## Si$_3$Ge (space group P-4m2) in which Sn replaces 2.08% of the Si atoms (7.5×10²⁰ cm⁻³), ordered alloy, periodic array of neutral dopants, site beside 2 Si and 2 Ge, at the undoped r2SCAN lattice, site symmetry mm2, no spin-orbit coupling
DFT-r2SCAN results
remark: not checked against measurements; another form is close in energy, and other methods may prefer it
CB group velocity divided by that of the pristine host, corrected for supercell folding and taken at the level one electron per impurity atom would reach: 0.99
unfolded conduction band (CB) weight at the Fermi level for an electron density equal to the dopant density: 99 %
proportion of conduction-band wavefunction weight on Sn sites at E$_F$ assuming one electron per dopant: 2.0 %
conduction-band character from the original atom on the dopant site before substitution, at the one-electron-per-dopant Fermi level: 1.5 %

## GaAs (F-43m) with S on 3.12% of the As sites (6.9×10²⁰ cm⁻³), periodic array of neutral dopants, at the undoped r2SCAN lattice, no spin-orbit coupling
TASK on r2SCAN geometries results
remark: not checked against measurements
relative band velocity at E$_F$ (doped/undoped, with the dopant-array band-folding correction): 0.93
band-unfolding weight on the Fermi surface: 74 %
contribution of sulfur orbitals to the band on the Fermi surface (FS): 5.3 %
projection of the pristine host band onto the atom the dopant replaces, at the Fermi surface: 1.2 %

## P42/mnm phase of SnO$_2$ in which titanium substitutes for 3.12% of the tin atoms (8.6×10²⁰ dopants per cm³), regularly spaced neutral dopants, constrained to the pristine r2SCAN cell, no SO coupling
HSE06 on r2SCAN geometries results
remark: not checked against measurements
CB group velocity divided by that of the pristine host, corrected for supercell folding and taken at the level one electron per impurity atom would reach: 0.95
unfolded conduction band (CB) weight at the Fermi level for an electron density equal to the dopant density: 93 %
proportion of conduction-band wavefunction weight on Ti sites at E$_F$ assuming one electron per dopant: 1.9 %
conduction-band character from the original atom on the dopant site before substitution, at the one-electron-per-dopant Fermi level: 1.8 %

## Ia-3 In$_2$O$_3$ with 9.5×10²⁰ Lu atoms/cm³ occupying 3.12% of the In positions, neutral dopant in a periodic supercell, site coordinated by 6 O, undoped r2SCAN lattice parameters, site symmetry 2, without SOC
HSE06 on r2SCAN geometries results
remark: not checked against measurements; another form is close in energy, and other methods may prefer it
CB group velocity divided by that of the pristine host, corrected for supercell folding and taken at the level one electron per impurity atom would reach: 0.98
unfolded conduction band (CB) weight at the Fermi level for an electron density equal to the dopant density: 98 %
proportion of conduction-band wavefunction weight on Lu sites at E$_F$ assuming one electron per dopant: 0.6 %
conduction-band character from the original atom on the dopant site before substitution, at the one-electron-per-dopant Fermi level: 1.6 %

## 4H-SiC (P63mc) with a substitutional Sn concentration of 1.3×10²¹/cm³ (2.78% of Si lattice sites), r2SCAN cell dimensions of the dopant-free crystal, periodic neutral dopants, h site 4-fold coordinated by C, local point group 3m, spin-orbit effects excluded
TASK on r2SCAN geometries results
remark: not checked against measurements; another form is close in energy, and other methods may prefer it
CB group velocity divided by that of the pristine host, corrected for supercell folding and taken at the level one electron per impurity atom would reach: 0.99
unfolded conduction band (CB) weight at the Fermi level for an electron density equal to the dopant density: 97 %
proportion of conduction-band wavefunction weight on Sn sites at E$_F$ assuming one electron per dopant: 2.3 %
conduction-band character from the original atom on the dopant site before substitution, at the one-electron-per-dopant Fermi level: 1.9 %

## 4H-SiC (P63mc) with a substitutional B concentration of 3.0×10²¹/cm³ (6.25% of Si lattice sites), r2SCAN cell dimensions of the dopant-free crystal, periodic neutral dopants, h site 4-fold coordinated by C, local point group 3m, spin-orbit effects excluded
LAK on r2SCAN geometries results
remark: not checked against measurements; another form is close in energy, and other methods may prefer it
relative band velocity at E$_F$ (doped/undoped, with the dopant-array band-folding correction): 0.98
band-unfolding weight on the Fermi surface: 81 %
contribution of boron orbitals to the band on the Fermi surface (FS): 4.3 %
projection of the pristine host band onto the atom the dopant replaces, at the Fermi surface: 1.8 %

## Si3Ge (P-4m2) with As on 2.08% of the Ge sites (2.5×10²⁰ cm⁻³), ordered alloy, periodic array of neutral dopants, at the undoped r2SCAN lattice, no spin-orbit coupling
TASK on r2SCAN geometries results
remark: not checked against measurements
relative band velocity at E$_F$ (doped/undoped, with the dopant-array band-folding correction): 1
band-unfolding weight on the Fermi surface: 93 %
contribution of arsenic orbitals to the band on the Fermi surface (FS): 3.3 %
projection of the pristine host band onto the atom the dopant replaces, at the Fermi surface: 0.9 %

## InGaZnO4 (R3m) with Ta on 6.25% of the Ga sites (7.7×10²⁰ cm⁻³), crystal with Ga and Zn in separate layers, periodic array of neutral dopants, at the undoped r2SCAN lattice, no spin-orbit coupling
LAK on r2SCAN geometries results
remark: not checked against measurements
relative band velocity at E$_F$ (doped/undoped, with the dopant-array band-folding correction): 0.97
band-unfolding weight on the Fermi surface: 96 %
contribution of tantalum orbitals to the band on the Fermi surface (FS): 1.8 %
projection of the pristine host band onto the atom the dopant replaces, at the Fermi surface: 1.1 %